DFT results

We ran r2SCAN meta-GGA on ZrCuCsSe$_{3}$ in No. 63 (temperature: 300, doping: 20) and found that its Fermi surface complexity factor at 300 K for a hole concentration of 10²⁰ cm⁻³ is 1.9, its p-type power factor maximised over carrier concentration at 300 K for a 10 fs scattering time is 6.7 μW/(cm K²), its p-type PF_max (best axis, 300 K, τ = 10 fs) is 14.5 μW/(cm K²) and its best-to-worst-axis S²σ ratio at 300 K, at the hole concentration that maximizes the best-axis S²σ is 224.0.